[r²SCAN with HSE06 band edges] Au2SrO4 (space group I4_1/a), interstitial Sr (remark: further charges may be stable): (2+/0) level relative to the valence band maximum = 1.59 eV, (2+/0) level's depth below the conduction band minimum = 1.67 eV
[HSE06] gallium antimonide, interstitial Sb: (1+/0) level relative to the valence band maximum = 0.22 eV, (1+/0) level's depth below the conduction band minimum = 0.66 eV, (0/1−) level relative to the valence band maximum = 0.78 eV, (0/1−) level's depth below the conduction band minimum = 0.10 eV